crystal, case, functional, remark, result
two-atom system of uncharged Fe and Cs in free space, "pair energy minus the sum of the isolated-atom energies, lowest state found", scalar-relativistic Hartree-Fock, not checked against measurements, E_int at R = 0.7 Å 681.2 eV; E_int at R = 0.8 Å 424.9 eV; E_int at R = 0.9 Å 265.8 eV; E_int at R = 1 Å 167.4 eV; E_int at R = 1.1 Å 109.2 eV; E_int at R = 1.2 Å 73.81 eV
amorphous Ta2O5 surface bearing 4.7 OH groups per nm², "bis(ethylbenzene)molybdenum adsorbed, A = 1.27 nm², P = 10 Pa", transition-state theory on HSE06-D3(BJ)//r²SCAN+rVV10, not checked against measurements; crowded by its periodic images; one patch of a glass that a learned potential made; the slab has a lower form, "log10(equilibrium coverage) of the molecularly adsorbed species at 250 °C, as a fraction of sites and with reactions neglected -0.2"
otherwise H-covered Si(110), "band of the bend of SiH bonded to three Si (6 modes per cell) at the reacting site after the step AsH3(g) → AsH2* + H* (at two bonded surface atoms (bare Si and bare Si)), 1.3 nm² cell", DFT (PBEsol), "not checked against measurements; the product may have lower forms; rough, from few k-points", "integrated IR absorption intensity per cell, summed over both in-plane polarisations 1600 km/mol"
CH3C(CH2)NC(CH3)NCCH2 adsorbed on Ni-terminated δ-Ni2Si(100) (axes b < a < c), -, RPBE//rev-vdW-DF2, the same calculation in rev-vdW-DF2 missed its lab check, "adsorbate binding energy (negative = attractive) -1.44 eV; formation energy taking CH4(g), NH3(g) and H2(g) as reference states 10.05 eV"
monoclinic P21/c HfO2 with 6.25% cation-site Ca doping and 3.12% of O sites vacant for charge compensation, "εxx = εyy = +2% referred to the polar phase's (111) plane, this phase's own lowest-energy orientation, one SQS realization, Hf30Ca2O62", r²SCAN+rVV10, -, "effective coordination number of Ca 5.7; d_mean(Ca), bond length 2.269 Å; effective coordination number of Hf 6.5; d_mean(Hf), bond length 2.118 Å; effective coordination number of O 3.4; d_mean(O), bond length 2.121 Å"
YAG (yttrium aluminum garnet), W_i defect, hybrid DFT (HSE06), "a lower state may be missing; spin-orbit coupling matters here, and is left out; less sure for a partly filled d or f shell; the host's gap may be too narrow; this method missed its lab check", (5+/4+) transition level above the valence band 2.00 eV; (5+/4+) transition level below the conduction band 4.29 eV; (4+/3+) transition level above the valence band 3.28 eV; (4+/3+) transition level below the conduction band 3.01 eV; (3+/2+) triple donor level above the valence band 4.35 eV; (3+/2+) triple donor level below the conduction band 1.94 eV
gaseous CFBr3⁻, "doublet, anion of: tribromofluoromethane", ωB97X-D3(BJ), -, maximum bond angle θ(Br-C-F) 108 °
"methylated amorphous SiO2 (a model of SiOCH), with 2.8 Si-CH3 and 1.4 OH per nm²", "reaction O-H* + Ru(PhEt)(Et-chd) → O-Ru(PhEt)(Et-chd·H)* (Ru(PhEt)(Et-chd) = (1-ethyl-1,4-cyclohexadiene)(ethylbenzene)ruthenium) at a full inhibitor layer of bis(dimethylamino)dimethylsilane (bound by SiMe2(NMe2)2 + H* → SiC4H12N* + C2H7N; 0.7 per nm²), 1.45 nm² cell", r²SCAN+rVV10, not checked against measurements; one patch of a glass that a learned potential made; the slab may have a lower form, "transition-state level, with the zero of energy at the separated reactants 1.14 eV; ETS − EIS, with the adsorbed state as initial state (IS) 1.86 eV; shift of the transition-state energy by the inhibitor, inhibited less uninhibited surface, each at its best site 0.66 eV; energy change of reaction from isolated reactants to adsorbed products -0.13 eV"
reaction Al(C2H5)(acac)* → Al(C2H5)* + acac* on Al-terminated θ-CuAl2(001), acac: acetylacetonate, rev-vdW-DF2, this method missed its lab check; DFT didn't follow the whole path, activation energy from the adsorbed reactant 0.87 eV
germanium-I, "B_Ge-V_Ge, at the measured lattice, charge 0, spin 1/2, about Cs symmetry, nucleus: Ge with 4 Ge at 2.45 to 2.47 Å, 2.47 Å from the atom with the most spin, mean of 2 alike", hybrid DFT (HSE06), sensitive to the k-mesh, net spin within the atom's Voronoi cell 0.047 electrons; site-projected net spin of s character (PAW sphere) 0.002 electrons; l = 1 component of the spin population in the atom's PAW sphere 0.017 electrons; integrated d spin density inside the atomic PAW sphere 0.003 electrons
amorphous phase of InGaZnO4 (270 K/ps quench), "O atom (bonded to 3 In and 1 Zn; 3.12 Å from the defect) at interstitial H (charge -1; as a hydroxyl; nearest metals Zn at 2.6 Å, In at 2.7 Å, In at 2.7 Å, In at 2.7 Å and In at 2.9 Å)", DFT (r2SCAN), "such values missed their lab check; a learned potential made the glass; it may ionize in a larger cell; metals trap two of the electrons, and in HSE06 such forms are almost never as stable as charge +1", C_Q (e²qQ/h) of ¹⁷O -2.36 MHz; electric field gradient asymmetry parameter 0.68
As-site-doped InAs (F-43m) with 5.6×10²⁰ Si atoms per cm³ (3.12% of that sublattice), "neutral dopants in a periodic supercell, lattice constants fixed at the undoped r2SCAN+rVV10 values, without SOC", DFT (r2SCAN), the same calculation in HSE06 missed its lab check, Burstein–Moss shift of the undoped host at the same hole concentration in the rigid-band approximation 0.396 eV; optical hole mass with EF shifted rigidly in the undoped host bands to give the same hole count 0.473 m_e; rigid-band unscreened plasma energy of the pristine host at equal hole density 1.27 eV